CdI2-type magnesium iodide in P-3m1, no. 164 was studied in vdW-DF-cx, where its shear modulus (Hill average) equals 11.75 GPa, its Young's modulus (Hill average) equals 29.17 GPa, its elastic constant C11 equals 49.47 GPa, its elastic constant C12 equals 13.75 GPa, its elastic constant C13 equals 7.54 GPa and its elastic constant C33 equals 24.32 GPa.